DFT results

r2SCAN+rVV10 gives AsP (R-3m) (at 300 K) a median free path of the heat carriers of 55 nm, a median phonon group velocity (heat-carrying modes) of 2.5 km/s and a median τ of heat-carrying phonons of 19 ps.
r2SCAN meta-GGA predicts that tetragonal AgInS$_{2}$ has a low-frequency dielectric constant of 9.7.
r2SCAN+rVV10 predicts that MgGa$_{2}$Te$_{4}$ (P-42m) has an upper limit of the phonon spectrum of 285 cm-1, a highest zone-center longitudinal optical phonon frequency of 285 cm-1, an average phonon frequency ⟨ω⟩ of 137 cm-1, a Debye temp. (from avg. phonon frequency) of 264 K, a largest frequency gap in the phonon band structure of 21 cm-1 and a ZPE of 25.6 meV atom⁻¹.
r2SCAN meta-GGA gives BaTe$_{3}$ (P-42$_{1}$m) an rms displacement of Te along one axis at 0 K of 4.3 pm, an rms displacement of Te along one axis at 300 K of 11.9 pm, an rms displacement of Ba along one axis at 0 K of 4.5 pm and an rms displacement of Ba along one axis at 300 K of 13.4 pm.
When Mn3Ga (P63/mmc) is measured, the saturation moment per atom is 0.015 μB (Ni3Sn type (D0_19), 0 K, from saturation magnetization). r2SCAN meta-GGA gives D019 Mn$_{3}$Ga a magnetic moment of 0.96 Bohr magnetons per atom.
r2SCAN+rVV10 predicts that Cs3Y2Br9 (R-3c) (at 300 K) has a force from third-order IFCs as % of that from second-order IFCs at classical thermal displacements of 24, a percent of heat-carrying phonon scattering due to four-phonon processes of 22 and an off-diagonal contribution to lattice thermal conductivity in percent of 39.
r2SCAN+rVV10 predicts that cubic perovskite CsSrCl$_{3}$ (remark: without LO-TO splitting) has a highest Γ-point phonon frequency of 258 cm-1.
r2SCAN+SOC gives p-type transport in SrMg$_{2}$Ga$_{2}$N$_{4}$ (Cm) a Seebeck coefficient (1e+18 cm⁻³ doping, 600 K) of 812 uV/K, a Seebeck coefficient (1e+19 cm⁻³ doping, 600 K) of 614 uV/K, a Seebeck coefficient (1e+20 cm⁻³ doping, 600 K) of 416 uV/K and a Seebeck coefficient (1e+21 cm⁻³ doping, 600 K) of 224 uV/K.
r2SCAN+rVV10 and r2SCAN gives SrLaAuTeSe$_{2}$ (Cmcm) a frequency of the strongest IR mode of 131 cm-1, an intensity of the strongest IR band of 403 km/mol, a summed IR intensity ΣI_IR of 1192 km/mol and a maximum polar LO phonon wavenumber of 189 cm-1.
r2SCAN+SOC predicts that K$_{2}$Se$_{3}$ (Cmc2$_{1}$) (remark: The undoped crystal's own electrons and holes change the coefficient by 10 μV/K or more up to 10¹⁹ per cm³ at 900 K, and the second set's often at heavier doping and lower temperature too. Those values, of which some even have their sign reversed, hang on the gap, and on giving electrons and holes the same relaxation time. r2SCAN usually makes a gap too narrow. HSE06 gives these bands a gap of 1.49 eV) has a thermoelectric power of the undoped crystal at 600 K with density-of-states scattering of -803 uV/K and a thermoelectric power of the undoped crystal at 900 K with density-of-states scattering of -563 uV/K.
r2SCAN and HSE06 predicts that Sr$_{2}$GdCu$_{2}$GaO$_{7}$ (Ima2) has a low-frequency dielectric constant of 13.9.
r2SCAN+SOC predicts that p-type transport in C40 MoSi$_{2}$ (remark: The undoped crystal's own electrons and holes change the coefficient by 10 μV/K or more up to 10¹⁹ per cm³ at 300 K, up to 10²⁰ at 600 K and up to 10²⁰ at 900 K, and the second set's often at heavier doping and lower temperature too. Those values hang on the gap, and on giving electrons and holes the same relaxation time. HSE06 gives these bands a gap of 0.54 eV) has a Seebeck coefficient (1e+18 cm⁻³ doping, 300 K) of 128 uV/K, a Seebeck coefficient (1e+19 cm⁻³ doping, 300 K) of 286 uV/K, a Seebeck coefficient (1e+20 cm⁻³ doping, 300 K) of 127 uV/K and a Seebeck coefficient (1e+21 cm⁻³ doping, 300 K) of 38 uV/K.
r2SCAN+U predicts that mullite-type LaMn$_{2}$O$_{5}$ (at 600 K) has an ω at 50% κ$_{ph}$ accumulation of 63 cm-1 and an ω at 90% κ$_{ph}$ accumulation of 191 cm-1.
r2SCAN meta-GGA gives half-Heusler TbNiSb (F-43m) (remark: without LO-TO splitting) a highest Γ-point phonon frequency of 172 cm-1.
r2SCAN+SOC predicts that Ba$_{2}$ZnN$_{2}$ (I4/mmm) (remark: The undoped crystal's own electrons and holes change the coefficient by 10 μV/K or more up to 10¹⁸ per cm³ at 600 K and up to 10¹⁹ at 900 K, and the second set's often at heavier doping and lower temperature too. Those values, of which some even have their sign reversed, hang on the gap, and on giving electrons and holes the same relaxation time. r2SCAN usually makes a gap too narrow. HSE06 gives these bands a gap of 1.21 eV) has an intrinsic electrical conductivity in the a direction divided by the relaxation time at 600 K of 0.012 ×10¹⁸ per Ω m s, an intrinsic electrical conductivity in the a direction divided by the relaxation time at 900 K of 0.22 ×10¹⁸ per Ω m s, a ratio of c-axis electrical conductivity to relaxation time at 600 K without doping of 0.017 ×10¹⁸ per Ω m s and a ratio of c-axis electrical conductivity to relaxation time at 900 K without doping of 0.32 ×10¹⁸ per Ω m s.
r2SCAN meta-GGA gives Ca$_{3}$SiO$_{5}$ (P6$_{3}$mc) a dimensionless Fröhlich coupling strength for electrons of 2.43, an electron-polaron binding energy E$_{b}$ of 161 meV, an electron polaron effective mass of 0.81 m_e and a mean energy of the longitudinal polar phonons of 64 meV.